Simulation summary

GaSb (space group #216), recoil event initiated on the gallium sublattice, one 6.91 eV recoil event along [0.34 0.92 -1] in a 144-atom cell at 0 K, 4-fold coordinated by Sb, launched 49° from the vector to a bonded neighbour, initial line of flight passing 1.1 Å from the Ga atom 4.2 Å ahead by r2SCAN molecular dynamics => recoil atom displacement after 655.11 fs 5.41 Å
GaN (space group P63mc), recoiling N atom, wurtzite structure, bonded to 4 Ga, 192-atom cell at 0 K, kicked along [-0.79 -0.21 1 -0.34], 40° from pointing at a bonded neighbour, on a line that passes 1.2 Å from the Ga atom 1.5 Å ahead, one trajectory after a recoil of 42.8 eV by r2SCAN molecular dynamics => recoil atom displacement after 25.83 fs 3.09 Å, recoil atom displacement after 39.42 fs 2.84 Å, recoil atom displacement after 58.09 fs 3.51 Å, recoil atom displacement after 87.38 fs 3.88 Å, recoil atom displacement after 129.49 fs 3.75 Å, recoil atom displacement after 195.67 fs 2.90 Å
BN (space group #216), recoil event initiated on the boron sublattice, primary knock-on atom with 4 bonds to N, given 35.7 eV of kinetic energy roughly 3° from [100], 53° from head-on with a bonded neighbor, aimed 0.2 Å wide of the B atom 3.6 Å ahead, one 184-atom simulation at 0 K by r2SCAN molecular dynamics => recoil atom displacement after 22.55 fs 2.82 Å, recoil atom displacement after 34.87 fs 2.92 Å, recoil atom displacement after 51.11 fs 3.75 Å, recoil atom displacement after 77.44 fs 3.20 Å, recoil atom displacement after 115.86 fs 3.49 Å, recoil atom displacement after 172.32 fs 3.31 Å
ZnGaInO₄, recoil event initiated on the oxygen sublattice, layered, ordered Ga/Zn sites, lattice constants b < a < c, 3 In + 1 Zn neighbours, 182 atoms, T = 0 K, PKA direction ≈3° from [1̄00], 30° from the nearest bond direction, impact parameter 1.1 Å on the In atom 1.9 Å along the path, single run with E_PKA = 17.2 eV by r2SCAN molecular dynamics (remark: may be off, as a trajectory didn't conserve energy well) => recoil atom displacement after 28.41 fs 2.29 Å, recoil atom displacement after 42.45 fs 2.68 Å, recoil atom displacement after 62.72 fs 2.72 Å
AlF₃, recoil event initiated on the aluminum sublattice, α-AlF₃, 6 F neighbours, 176-atom supercell at 0 K, PKA direction [1 -0.14 -0.86 -0.18], 22° from the closest bond direction, impact parameter 0.5 Å with the F atom 4.1 Å ahead, single trajectory at E_PKA = 56.3 eV by r2SCAN molecular dynamics => recoil atom displacement after 405.87 fs 2.71 Å, recoil atom displacement after 609.49 fs 1.69 Å
SiC (space group #186), recoil event initiated on the carbon sublattice, 4H, one of the symmetry-inequivalent sites, CN = 4 (Si), 192-atom box, 0 K, E_PKA = 22.6 eV, directed away from a NN ~3° off the bond line, 68° to the closest NN direction, 112° to c, impact parameter b = 1.6 Å for Si at 3.2 Å downrange, single run by r2SCAN molecular dynamics => recoil atom displacement after 270.06 fs 5.89 Å
WSe2, recoiling Se atom, 2H polytype, bonded to 3 W, 150-atom cell at 0 K, at r2SCAN+rVV10's lattice, kicked along [0.8 -1 0.2 -0.14], 60° from pointing at a bonded neighbour, on a line that passes 1.5 Å from the Se atom 3.0 Å ahead, one trajectory after a recoil of 15.7 eV by r2SCAN molecular dynamics (remark: may be off, as a trajectory didn't conserve energy well) => recoil atom displacement after 697.46 fs 4.21 Å, recoil atom displacement after 1042.46 fs 4.93 Å
GaP (space group #216), recoil event initiated on the gallium sublattice, one 35.7 eV recoil event along [1 1 0.17] in a 144-atom cell at 0 K, 4-fold coordinated by P, launched 28° from the vector to a bonded neighbour, initial line of flight passing 0.5 Å from the Ga atom 3.8 Å ahead by r2SCAN molecular dynamics => recoil atom displacement after 652.97 fs 2.26 Å, recoil atom displacement after 976.46 fs 0.66 Å, recoil atom displacement after 1466.91 fs 0.33 Å